DFT results

ordered Hf0.5Zr0.5O2 (Pc), Sc_Hf–C_O complex, polar orthorhombic phase, Hf and Zr in alternate (001) planes, charge +1, on the O site with 2 Hf at 2.04 to 2.13 Å and 1 Zr at 2.17 Å, atom: Sc with 6 O at 2.10 to 2.18 Å and 1 C at 2.24 Å, part of the defect | r2SCAN (remark: the ground state's spin is unsure) | net Bader charge on Sc in the ground state 2.02 e
excess Sc atom dissolved in fluorosilicate glass (SiOF) at 7% F, charge state +1, averaged over cells | r2SCAN (remark: the glass is a bond-switching model; an electronic state is unsure) | Bader charge on the scandium (Sc) atom at the migration transition state 1.68 e | total spin moment at the transition state (TS) of the hop 0.7 μB | nearest-neighbor distance of Sc at the transition state of migration 1.89 angstrom | E_strain(TS) of the amorphous host, migration 8.14 eV